Simulation summary

Crystal & Symmetry & Functional & Energy of formation [eV per atom] \\
\hline
monoclinic ordered FeCu$_2$Al$_{2.5}$In$_{1.5}$ & No. 5 & PBEsol & -0.07 \\
tetragonal Hf1 Rh5 Y4 & No. 123 & r2SCAN & -0.92 \\